First-principles data

ωB97M-V//ωB97X-D3(BJ) run on gas-phase dissociative ionization e⁻ + Nb(NtBu)F2 → Nb(NtBu)F⁺ + F + 2 e⁻ (remark: not checked against measurements) finished: thermochemical threshold energy at 0 K = 13.27 eV
PBE0-D3(BJ)//ωB97X-D3(BJ) run on gas-phase dissociative electron attachment e⁻ + TaCl4(OPh) → TaCl4 + OPh⁻ (remark: not checked against measurements) finished: thermochemical threshold energy at 0 K = 1.06 eV
ωB97M-V//ωB97X-D3(BJ) run on the gas-phase dissociative electron attachment e⁻ + Al(SiCl3)Cl2 → AlCl2⁻ + SiCl3 (remark: not checked against measurements) finished: thermochemical threshold energy at 0 K = 0.63 eV
PBE0-D3(BJ)//ωB97X-D3(BJ) run on formation of the IrOBr2⁺/O⁻ ion pair in electron collisions with free IrO2Br2 molecules (remark: not checked against measurements) finished: thermochemical threshold energy at 0 K = 11.12 eV
CCSD(T)//ωB97X-D3(BJ) run on gas-phase ion-pair formation e⁻ + Al(vinyl)3 → Al(vinyl)2⁺ + C2H3⁻ + e⁻ (remark: not checked against measurements) finished: thermochemical threshold energy at 0 K = 9.61 eV
B2GP-PLYP-D3(BJ)//ωB97X-D3(BJ) run on IrBr4⁻ + O dissociation channel of electron attachment to an isolated IrOBr4 molecule (remark: not checked against measurements) finished: thermochemical threshold energy at 0 K = -0.86 eV
PBE0-D3(BJ)//ωB97X-D3(BJ) run on gas-phase ion-pair formation e⁻ + GaBr3(py) → GaBr3⁻ + pyridine⁺ + e⁻, py: pyridine (remark: not checked against measurements) finished: thermochemical threshold energy at 0 K = 8.30 eV
r²SCAN-D4//ωB97X-D3(BJ) run on the gas-phase dissociative electron attachment e⁻ + cyclohexanone → C6H9O⁻ (SMILES O=C1[CH]CCCC1) + H (remark: not checked against measurements) finished: thermochemical threshold energy at 0 K = 2.22 eV
ωB97M-V//ωB97X-D3(BJ) run on gas-phase ion-pair formation e⁻ + IrCp(CO)(CNMe) → IrCp(CO)⁺ + CNMe⁻ (as loosely held pieces) + e⁻, CNMe: methyl isocyanide (remark: not checked against measurements; far from the other functionals) finished: thermochemical threshold energy at 0 K = 9.96 eV
B2GP-PLYP-D3(BJ)//ωB97X-D3(BJ) run on Cl⁻ production by DEA to gas-phase PCl2Br with PClBr as the neutral fragment (remark: not checked against measurements) finished: thermochemical threshold energy at 0 K = -0.36 eV
PBE0-D3(BJ)//ωB97X-D3(BJ) run on gas-phase dissociative electron attachment e⁻ + GeMe(NH2)3 → Ge(NH2)3 + CH3⁻ (remark: not checked against measurements) finished: thermochemical threshold energy at 0 K = 3.28 eV
r²SCAN-D4//ωB97X-D3(BJ) run on the gas-phase dissociative electron attachment e⁻ + AlCl(OiPr) → AlCl + OiPr⁻ (remark: not checked against measurements) finished: thermochemical threshold energy at 0 K = 1.34 eV